DFT results

Compound  System  Functional  Remark  Transition level above valence band of 4H-SiC (0/-1) [eV]
interstitial H atom close to the interface between SiO₂ and 4H-SiC(1-100)  2.9 Å into the 4H-SiC from interface 1, bonded to 1 C + 1 Si at charge +1, bonded to 3 Si at charge -1  TASK  one site in one model; a metastable level in HSE06; its depth differs with its charge; the same calculation in HSE06 missed its lab check  0.97